Calculated properties

anatase TiO2 with 1 Er for Ti and 1 interstitial H in 16 formula units, lowest arrangement found, stress-free, space group Pm | PBEsol (remark: not checked against measurements) | softest optical mode frequency at Γ (49 atoms per cell, LO-TO splitting not included) 58 cm-1 | ω<sub>max</sub>(Γ) (optical modes, 49-atom cell, no LO-TO splitting) 3425 cm-1